DFT results

We ran PBE0-D3(BJ) on the gas-phase reaction AlCl2(hmds) → AlCl2 + hmds (hmds: bis(trimethylsilyl)amido) (remark: not checked against measurements) and found that its bond dissociation enthalpy at 298 K is 454.8 kJ/mol and its reaction entropy at 298 K and 1 bar is 203 J/(mol K).
We ran r2SCAN-D4//PBE0-D3(BJ) on the gas-phase reaction AlMe2(OAc) → AlMe2 + OAc (remark: not checked against measurements) and found that its bond dissociation enthalpy at 298 K is 546.1 kJ/mol.
When the gas-phase reaction Zn(iBu)Cl → ZnCl + iBu is calculated with PBE0-D3(BJ) (remark: the same calculation in ωB97M-V missed its lab check), the bond dissociation enthalpy at 298 K is 286.8 kJ/mol and the reaction entropy at 298 K and 1 bar is 175 J/(mol K).
We ran ωB97M(2)//PBE0-D3(BJ) on the gas-phase reaction AsCl2(hmds) → AsCl2 + hmds (hmds: bis(trimethylsilyl)amido) (remark: not checked against measurements) and found that its bond dissociation enthalpy at 298 K is 323.4 kJ/mol.
We ran CCSD(T)//PBE0-D3(BJ) on the gas-phase reaction AsMe2(NH2) → AsMe2 + NH2 (remark: not checked against measurements) and found that its bond dissociation enthalpy at 298 K is 286.4 kJ/mol.
When the gas-phase reaction Si(NMe2)3(OH) → Si(NMe2)2(OH) + NMe2 is calculated with ωB97M-V//PBE0-D3(BJ) (remark: not checked against measurements), the bond dissociation enthalpy at 298 K is 424.5 kJ/mol, the ΔG_rxn at 298 K and 1 bar is 364 kJ/mol, the ΔG_rxn at 500 K and 1 bar is 322 kJ/mol and the ΔG_rxn at 700 K and 1 bar is 282 kJ/mol.
When the gas-phase reaction Ir(Me-amd)(chd) → Ir(chd) + Me-amd (Me-amd: N,N'-dimethylacetamidinato, chd: 1,3-cyclohexadiene) is calculated with CCSD(T)//PBE0-D3(BJ) (remark: not checked against measurements; the program warned about an electronic state), the bond dissociation enthalpy at 298 K is 497.0 kJ/mol.
When the gas-phase reaction Zr(NMe2)(OMe)3 → Zr(NMe2)(OMe)2 + OMe is calculated with ωB97M-V//PBE0-D3(BJ) (remark: not checked against measurements), the bond dissociation enthalpy at 298 K is 464.0 kJ/mol, the ΔG_rxn at 298 K and 1 bar is 415 kJ/mol, the ΔG_rxn at 500 K and 1 bar is 378 kJ/mol and the ΔG_rxn at 700 K and 1 bar is 342 kJ/mol.